The recoil ejection of F from the surface of hydroxylated monoclinic HfO2(001), with 7.6 bridging OH per nm², then modified (added HF: 0.9 per nm²) (outward normal impulse on the fluorine atom, bound to 1 surface hafnium atom and recessed 0.08 Å from the highest atom, recoil energy 8.409 eV, one trajectory in a 1.06 nm² cell at 0 K) was studied in r²SCAN molecular dynamics (remark: the fragment may still share charge with the slab where its flight was stopped), where its magnetization integrated over the atomic spheres of the F at 50.67 fs equals 0.00 μB.

The recoil ejection of F from the surface of initially clean Al(100) with 9.4 F atoms added per nm² (outermost F coordinated to 1 Al of the surface, one run after a 8.417 eV kick straight out along the normal, lateral cell area 1.27 nm², 0 K) was studied in r²SCAN molecular dynamics, where its magnetization integrated over the atomic spheres of the F at 6.05 fs equals 0.00 μB, its magnetization integrated over the atomic spheres of the F at 13.16 fs equals 0.00 μB, its magnetization integrated over the atomic spheres of the F at 20.34 fs equals 0.00 μB, its magnetization integrated over the atomic spheres of the F at 31.04 fs equals 0.39 μB and its magnetization integrated over the atomic spheres of the F at 44.13 fs equals 0.46 μB.

Within r²SCAN molecular dynamics, the recoil ejection of F from the surface of initially clean Mo(100) with 5.1 F atoms added per nm² (6.045 eV F recoil perpendicular to and away from the surface, outermost site, 2 F–Mo surface bonds, cell area 0.79 nm², 0 K, one run) (remark: the fragment may still share charge with the slab where its flight was stopped) is found to have a magnetization integrated over the atomic spheres of the F at 7.06 fs of 0.00 μB, a magnetization integrated over the atomic spheres of the F at 15.05 fs of 0.00 μB, a magnetization integrated over the atomic spheres of the F at 22.84 fs of 0.00 μB, a magnetization integrated over the atomic spheres of the F at 33.9 fs of 0.20 μB and a magnetization integrated over the atomic spheres of the F at 46.8 fs of 0.35 μB.

The recoil ejection of F from the surface of SiO2(101) (α-cristobalite) with a surface F density of 4.9 nm⁻² (θ = 50° from the outward normal, φ random over open azimuths, highest atom F bound to the surface by 1 F-Si bond, ER = 8.901 eV, 1.63 nm² cell, T = 0 K, one trajectory) was studied in r²SCAN molecular dynamics, where its magnetization integrated over the atomic spheres of the F at 10.42 fs equals 0.00 μB, its magnetization integrated over the atomic spheres of the F at 26.93 fs equals 0.51 μB, its magnetization integrated over the atomic spheres of the F at 54.54 fs equals 0.62 μB, its magnetization integrated over the atomic spheres of the F at 78.94 fs equals 0.65 μB and its magnetization integrated over the atomic spheres of the F at 106.19 fs equals 0.72 μB.